First-principles data

When the etch step (*O)2SiF2 + HF(g) + HF(g) → (*O)SiF3 + *OH + HF(g) (HF breaking the Si-O back bond, with a second HF as the proton's relay; once the site has reacted with 1 HF) on a-SiO$_{2}$ slab carrying 1.4 free OH per nm² of surface (Si site with initial bond lengths Si-F 1.58, 1.58 Å and Si-O 1.59, 1.60 Å, breaking the 1.60 Å bond, 1.45 nm² cell) is calculated with r2SCAN+rVV10 (remark: one patch of a glass that a learned potential made; one site of one small amorphous model; the surface is metastable, as it has a lower form), the lower bound on the transition state's imaginary frequency is 675 cm-1.